With r2SCAN+rVV10 with HSE06 band edges, we obtain for Fm-3m SrO(100) on P21/c TaON(100) a valence offset (film less substrate) of 1.42 eV and a conduction offset (film less substrate) of 3.11 eV.